Computed values

- tetragonal Pb4SnSe3Te2 in I4mm, #107, -2% biaxial strain in the (001) plane: HSE06 computed E_g 0.63 eV